Simulation summary

WC gives Ag4CuPdIn2 (Pmm2) a calculated band gap of 0.00 eV.
r2SCAN predicts that ordered Ge0.75Si0.25O2 (R-3, #148) (biaxial ε∥ = -3%, (10-10) plane) has a calculated band gap of 2.95 eV.
rev-vdW-DF2 predicts that InSe (I4/mcm, #140) (uniaxial strain ∥ [001]: -2%) has a calculated band gap of 0.00 eV. Measurements on unstrained InSe (γ, R3m) find a band gap of 1.25 eV (single crystal, 298 K, PL peak energy, exfoliated multilayer flake about 20 nm thick, photoluminescence).
PBEsol predicts that a sheet of CrPSe4 (+1.5% biaxial strain in its plane) (remark: doubtful: the gap is so narrow that the bands may be crossed or inverted) has a calculated band gap of 0.11 eV.